[r2SCAN+U+rVV10] monoclinic Cl6MoTi [#5]: density = 3.04 g/cm³, energy above competing phases = 5 meV/atom
[r2SCAN meta-GGA] hexagonal Laves phase Co3GeMn2 [#194]: density = 7.77 g/cm³, cohesive energy = 4.25 eV/atom, states at Fermi level = 0.722 per eV per atom
[r2SCAN meta-GGA] orthorhombic C2Cr2Mo [#63]: density = 7.21 g/cm³, energy above competing phases = 140 meV/atom, cohesive energy = 5.49 eV/atom, states at Fermi level = 0.57 per eV per atom
[r2SCAN meta-GGA] tetragonal AgMg5 [#140]: density = 2.83 g/cm³, energy above competing phases = 105 meV/atom, cohesive energy = 1.89 eV/atom, states at Fermi level = 0.35 per eV per atom
[DFT (PBE)] PbPd3O4 [Pm-3n]: density = 9.34 g/cm³, energy above competing phases = 41 meV/atom, cohesive energy = 3.90 eV/atom, states at Fermi level = 0.30 per eV per atom
[r2SCAN+rVV10] PtBrCl [Cm]: density = 6.84 g/cm³, cohesive energy = 3.34 eV/atom
[r2SCAN meta-GGA] tetragonal BeCo2Si [#123]: density = 6.81 g/cm³, energy above competing phases = 49 meV/atom, cohesive energy = 4.93 eV/atom, states at Fermi level = 0.21 per eV per atom
[DFT (PBE)] orthorhombic Fe2HfSi2 [#57], spin-paired calculation: density = 8.82 g/cm³, cohesive energy = 5.71 eV/atom, states at Fermi level = 0.62 per eV per atom
[r2SCAN meta-GGA] orthorhombic Al4MnTh2 [#63]: density = 6.69 g/cm³, energy above competing phases = 28 meV/atom, cohesive energy = 4.63 eV/atom, states at Fermi level = 0.21 per eV per atom
[r2SCAN meta-GGA] hexagonal BiF6Y [#174]: density = 6.01 g/cm³, energy above competing phases = 27 meV/atom, cohesive energy = 4.98 eV/atom
[r2SCAN meta-GGA] monoclinic O6Te2Ti [#4]: density = 5.03 g/cm³, energy above competing phases = 19 meV/atom, cohesive energy = 4.73 eV/atom
[r2SCAN meta-GGA] trigonal AlO6WY [#149]: density = 6.21 g/cm³, energy above competing phases = 29 meV/atom, cohesive energy = 6.71 eV/atom
[r2SCAN+rVV10] rhombohedral F7NSi [#160]: density = 2.03 g/cm³, energy above competing phases = 27 meV/atom, cohesive energy = 3.87 eV/atom
[r2SCAN meta-GGA] trigonal Cu2LaLiP2 [#164]: density = 5.73 g/cm³, energy above competing phases = -53 meV/atom, cohesive energy = 4.26 eV/atom, states at Fermi level = 0.05 per eV per atom
[r2SCAN+rVV10] Ba(OH)Cl·2H2O [P4/nmm]: density = 3.05 g/cm³, energy above competing phases = 41 meV/atom, cohesive energy = 3.96 eV/atom
[r2SCAN+rVV10] tetragonal Br6MoRu [#84]: density = 5.05 g/cm³, cohesive energy = 3.27 eV/atom, states at Fermi level = 0.274 per eV per atom
[DFT (PBE)] orthorhombic Ag2BaTe2 [#62]: density = 6.57 g/cm³, energy above competing phases = -35 meV/atom, cohesive energy = 3.15 eV/atom
[r2SCAN+rVV10] tetragonal HgSiTe4Tl2 [#125]: density = 7.55 g/cm³, energy above competing phases = 26 meV/atom, cohesive energy = 2.77 eV/atom; vs measured: HgSiTe4Tl2 (tetragonal, I-42m): density = 7.687 g/cm³ (X-ray density)
[r2SCAN+rVV10] rhombohedral CsLuTe2 [#166]: density = 6.24 g/cm³, energy above competing phases = -73 meV/atom, cohesive energy = 4.17 eV/atom
[r2SCAN meta-GGA] triclinic AlO4V [#2]: density = 3.33 g/cm³, energy above competing phases = -36 meV/atom, cohesive energy = 6.13 eV/atom
[r2SCAN+rVV10] NbCl4 [C2/m]: density = 3.21 g/cm³, energy above competing phases = -16 meV/atom, cohesive energy = 4.02 eV/atom; vs measured: density = 3.2 g/cm³ (monoclinic, 298 K)
[r2SCAN+rVV10] Cu3Hg2S2Cl3 [Imm2]: density = 5.87 g/cm³, energy above competing phases = 94 meV/atom, cohesive energy = 2.85 eV/atom
[r2SCAN meta-GGA] triclinic NaO3Os [#2]: density = 7.24 g/cm³, cohesive energy = 4.94 eV/atom
[r2SCAN meta-GGA] orthorhombic FeKMnSe2 [#31]: density = 4.50 g/cm³, energy above competing phases = 132 meV/atom, cohesive energy = 3.59 eV/atom